{"compound": "formation of [VO₂Cl₂]⁻ from [VOCl₂(OH)(H₂O)₂] in aqueous solution with release of 2 H₂O and one H⁺", "method": "ωB97M-V/C-PCM//B3LYP-D4 with no outer waters and a literature proton hydration energy", "remark": "the same calculation in ωB97M-V/SMD missed its lab check", "ionisation constant pKa at 25 °C": -8.5}
{"compound": "solution-phase equilibrium [RuO₂(OH)(H₂O)₂]⁺ ⇄ [RuO(OH)₄] + H⁺ (solvent: water)", "method": "ωB97M-V/SMD//B3LYP-D4 with 12 explicit outer waters plus a DLPNO-CCSD(T) correction found without them", "remark": "the same calculation in ωB97M-V/SMD missed its lab check; the method's mean absolute error on like measurements is 1.9 log units; a closed shell was kept, though an open one is lower; a structure keeps a stray imaginary mode", "ionisation constant pKa at 25 °C": 7.7}
{"compound": "deprotonation of [Ru(NH₃)₄(H₂O)₂]²⁺ in water to give [Ru(NH₃)₄(OH)(H₂O)]⁺ and H⁺", "method": "ωB97M-V/SMD//B3LYP-D4 with 12 explicit outer waters", "remark": "this method missed its lab check; the method's mean absolute error on like measurements is 1.6 log units", "ionisation constant pKa at 25 °C": 9.1, "ΔrG⦵(25 °C) [kJ/mol]": 52.1}
{"compound": "acid ionization [Ta(C₂H₃O₂)(OH)₄(H₂O)](aq) ⇌ H⁺(aq) + [Ta(C₂H₃O₂)(OH)₅]⁻(aq)", "system": "ligand, in any protonation state: acetate", "method": "ωB97M-V/SMD//B3LYP-D4 with no outer waters and a literature proton hydration energy", "remark": "this method missed its lab check; the method's mean absolute error on like measurements is 4.1 log units", "ionisation constant pKa at 25 °C": 4.7, "ΔrG⦵(25 °C) [kJ/mol]": 26.9}
{"compound": "[Si(OH)₃(H₂O)₂]⁺ = [Si(OH)₄] + H₂O + H⁺ (aqueous)", "method": "ωB97M-V/SMD//B3LYP-D4 with 12 explicit outer waters plus a DLPNO-CCSD(T) correction found without them", "remark": "the same calculation in ωB97M-V/SMD missed its lab check; the method's mean absolute error on like measurements is 1.9 log units", "ionisation constant pKa at 25 °C": -6.9}
{"compound": "the aqueous equilibrium [Co(HO2)(H2O)5]²⁺ ⇌ [Co(O2)(H2O)5]⁺ + H⁺", "system": "ligand, in any protonation state: peroxide", "method": "ωB97M-V/SMD//B3LYP-D4 with 12 explicit outer waters", "remark": "this method missed its lab check; the method's mean absolute error on like measurements is 1.6 log units; a ligand is largely a radical, so the oxidation state is only formal", "ionisation constant pKa at 25 °C": -1.0, "ΔrG⦵(25 °C) [kJ/mol]": -5.5}
{"compound": "equilibrium C₄H₃O₄⁻(aq) ⇌ C₄H₂O₄²⁻(aq) + H⁺(aq)", "system": "ligand, in any protonation state: maleate", "method": "ωB97M-V/SMD//B3LYP-D4 with no outer waters and a literature proton hydration energy", "remark": "this method missed its lab check; the method's mean absolute error on like measurements is 3.0 log units", "ionisation constant pKa at 25 °C": 6.7, "ΔrG⦵(25 °C) [kJ/mol]": 38.1}
{"compound": "deprotonation of C₉H₈NO⁺ to C₉H₇NO and H⁺ in aqueous solution", "system": "ligand, in any protonation state: 8-hydroxyquinolinate", "method": "ωB97M-V/C-PCM//B3LYP-D4 with no outer waters and a literature proton hydration energy", "remark": "the same calculation in ωB97M-V/SMD missed its lab check", "ionisation constant pKa at 25 °C": -0.3}